DFT results

Crystal, Symmetry, Case, Theory, Remark, Result, experiment
CrAl7, Fm-3m, -, DFT (r2SCAN), -, mass density 3.21 g/cc; decomposition energy ΔE_d (compound minus competing phases) 43 meV atom⁻¹; E_coh 3.64 eV per atom; total DOS at the Fermi energy 0.39 per eV per atom, CrAl7 (orthorhombic): density 3.027 g/cm³ (X-ray)
FeCoGe4, I422, -, DFT (r2SCAN), -, volume per atom 14 Å³/atom, -
La2C2Se, C2/c, -, DFT (r2SCAN), -, mass density 5.77 g/cc; decomposition energy ΔE_d (compound minus competing phases) -51 meV atom⁻¹; E_coh 6.27 eV per atom; total DOS at the Fermi energy 0.27 per eV per atom, -
La4P2I3, P-3m1, (0001)-oriented surface, r2SCAN+D4, -, surface energy per unit area 0.1 J/m^2, -
Mg5ZnN4, Pmmn, (0 3 1)-oriented surface, DFT (r2SCAN), may be polar, surface energy per unit area 1.2 J/m^2, -
AgPSe, Pnma, "neutral V_Ag center, μ_Ag at the Ag-rich limit", DFT (r2SCAN), -, defect formation enthalpy ΔH_f 0.2 eV, -
RbPtAs, P21/c, -, DFT (r2SCAN), -, mass density 7.01 g/cc; decomposition energy ΔE_d (compound minus competing phases) -75 meV atom⁻¹; E_coh 3.72 eV per atom; total DOS at the Fermi energy 0.22 per eV per atom, -
BaAg2Te2, Pnma, neutral Ag vacancy, r2SCAN+rVV10, -, change in net magnetic moment per vacancy 0.00 μ_B, -